DFT results

Calculations on monoclinic P1 Se1 Te2 Y4 (P2/m) with r²SCAN+rVV10 yield a C11 of 132 GPa, a C12 of 38.1 GPa, a C13 of 53.6 GPa, a C22 of 136 GPa, a C23 of 54.2 GPa and a C33 of 123 GPa.
With DFT-r2SCAN, we obtain for AlNbO4 (Pbcn) a C44 of 117 GPa, a C55 of 207 GPa and a C66 of 78.8 GPa.